Relaxed structures from a DFT study of the reaction Si3H8* → SiH3SiHSiH3* + H* on Si-terminated Mo3Si(110) precovered with 3.0 CO per nm²

They can include metastable forms and reference structures, such as a clean host or a free molecule. Learned potentials proposed many of the starting structures, and made any amorphous part.

A slab (C4Mo48O4Si24), relaxed in rev-vdW-DF2 with the first 32 atoms held:
80
Lattice="11.9807 0 0 -3.9936 11.2955 0 0 0 25" pbc="T T F"
Si 5.99 0 6
Si 9.984 1.412 6
Si 1.997 2.824 6
Si 5.99 4.236 6
Si -1.997 5.648 6
Si 1.997 7.06 6
Si 5.99 8.472 6
Si -1.997 9.884 6
Mo 0.499 0.706 6.865
Mo 3.494 0.706 6.865
Mo -0.499 3.53 6.865
Mo 8.486 3.53 6.865
Mo 4.493 6.354 6.865
Mo 7.488 6.354 6.865
Mo 0.499 9.178 6.865
Mo 3.494 9.178 6.865
Mo 7.987 0.706 7.729
Mo 5.99 2.118 7.729
Mo 3.994 3.53 7.729
Mo 1.997 4.942 7.729
Mo 0 6.354 7.729
Mo -1.997 7.766 7.729
Mo 7.987 9.178 7.729
Mo 5.99 10.589 7.729
Mo 1.498 2.118 8.594
Mo 10.483 2.118 8.594
Mo 6.489 4.942 8.594
Mo 9.485 4.942 8.594
Mo 2.496 7.766 8.594
Mo 5.491 7.766 8.594
Mo -1.498 10.589 8.594
Mo 1.498 10.589 8.594
Si 3.989 1.406 9.435
Si 7.999 2.825 9.43
Si -0.003 4.233 9.429
Si 3.991 5.659 9.43
Si 7.983 7.054 9.438
Si -0.005 8.479 9.437
Si 3.992 9.88 9.429
Si -3.985 11.293 9.437
Mo 9.463 0.603 10.311
Mo 6.576 0.771 10.318
Mo 5.426 3.438 10.311
Mo 2.528 3.634 10.318
Mo 1.407 6.298 10.311
Mo -1.418 6.41 10.314
Mo -2.55 9.102 10.323
Mo 6.515 9.271 10.314
Mo 7.981 4.929 11.146
Mo 5.98 6.344 11.146
Mo 2.007 0.725 11.157
Mo 0.004 2.116 11.151
Mo 9.984 3.517 11.156
Mo 3.981 7.761 11.156
Mo 1.994 9.181 11.15
Mo 0.013 10.606 11.156
Mo 8.402 7.646 12.037
Mo 4.46 2.073 12.132
Mo 7.554 2.206 12.069
Mo 3.555 5.034 12.069
Mo 0.402 4.804 12.245
Mo 4.394 10.452 12.244
Mo -0.425 7.901 12.265
Mo 7.589 10.705 12.266
Si 6.022 0.078 12.686
Si 9.922 1.332 12.67
Si 2.059 2.88 12.686
Si 5.944 4.171 12.683
Si -1.964 5.731 12.67
Si 1.942 6.976 12.67
Si 6.057 8.53 12.67
Si -2.024 9.846 12.671
C 0.472 4.788 14.271
C -0.508 7.893 14.29
C 4.345 10.507 14.27
C 7.598 10.62 14.29
O 0.491 4.77 15.426
O -0.532 7.901 15.445
O 4.315 10.515 15.425
O 7.606 10.597 15.445
